Simulation summary

Formula	Symmetry	Case	Functional	Result
TaAlS2Se2	Pm	-	r2SCAN+D3(BJ)	mean distance from the Al site to its 5 nearest neighbours 2.461 Å
TiTa3Nb2C3	Cm	-	r2SCAN	shortest distance from Ta to its first shell of neighbours 2.156 Å; longest distance from Ta to its first shell of neighbours 2.202 Å
MoHfN2	P-6m2	-	PBEsol	density 11.86 g/cm³; mean distance to the nearest neighbour 2.180 Å; lattice constant a 2.978 Å; lattice constant c 5.515 Å; mean distance from the Mo site to its 6 nearest neighbours 2.156 Å
CsCl-type CuTi	-	started as CsCl type	PBEsol	density of states within about 0.2 eV of the Fermi level 1.917 states/eV per atom; mean Fermi velocity 1.922 10⁵ m/s